compound & symmetry & functional & V/N [Å^3/atom] \\
\hline
hexagonal W4O11Cl2 & P6mm, #183 & DFT (r2SCAN) & 18 \\
monoclinic Li2PtS3 & C2/m, #12 & DFT-PBE & 17 \\
monoclinic Cu2ZnB2S5 & C2, #5 & hybrid DFT (HSE06) & 17 \\
monoclinic Na2AgHgF6 & P21/c, #14 & DFT (r2SCAN) & 15 \\
cubic ZrNi2Zn & Fm-3m, #225 & DFT (r2SCAN) & 14 \\
Te3O7 & C2 & DFT (r2SCAN) & 16 \\
SbB3S6 & Cc & DFT (r2SCAN) & 29 \\
Ba5Pb11F32 & Pm & PBE0 & 17 \\